AgAlSiTe4 (I-4), neutral Si vacancy, 35-atom cell | r²SCAN | average displacement of first-nearest-neighbor atoms away from the defect site: -0.395 Å | max. displacement of host atoms: 0.625 Å